crystal & symmetry & theory & V/N [Å^3/atom] \\
\hline
Mn3SiBi2 & Amm2, orthorhombic & r2SCAN+rVV10 & 18.4 \\
NiCr2ZrO6 & Pna21, orthorhombic & r2SCAN+U & 10.5 \\
ZnGa2Te4 & Pc & r2SCAN+rVV10 & 30.2 \\
W2Ge & P-1, triclinic & r2SCAN meta-GGA & 18.1 \\
Ir2Au3 & P-3m1, trigonal & r2SCAN meta-GGA & 16.2 \\
LaVF7 & P21, monoclinic & r2SCAN+U+rVV10 & 14.3 \\
CoSbO2(PO4) & P-1, triclinic & r2SCAN+U+rVV10 & 11.2 \\
CoTiW2S6 & Cmcm & r2SCAN+rVV10 & 16.3 \\
Y4GaN5 & Pmn21, orthorhombic & r2SCAN meta-GGA & 14.1 \\
BiCoGaO6 & P42nm, tetragonal & r2SCAN+U+rVV10 & 10.6 \\
Cu2SeO6 & C2/m, monoclinic & r2SCAN+rVV10 & 12.2 \\
divanadium phosphide & Pnnm, orthorhombic & r2SCAN meta-GGA & 12.9 \\
Sr2LaO3 & P63/mmc & r2SCAN meta-GGA & 17.3 \\
ScNiZn3Bi4 & Pm & r2SCAN+rVV10 & 22.8 \\
VFeRhGa & F-43m & revTPSS & 12.6 \\
InAlBi2 & R-3m & r2SCAN+rVV10 & 35.4 \\